Computed values

neutral Mg atom interacting with a neutral W atom in vacuum, lowest electronic state found, relative to the separated-atom limit by scalar-relativistic CCSD(T) (remark: not checked against measurements; lacks spin-orbit coupling, which matters here) → pair potential V(r) at r = 1.6 Å 10.97 eV, pair potential V(r) at r = 1.8 Å 5.365 eV, pair potential V(r) at r = 2 Å 2.209 eV, pair potential V(r) at r = 2.2 Å 0.519 eV, pair potential V(r) at r = 2.4 Å -0.299 eV, pair potential V(r) at r = 2.6 Å -0.615 eV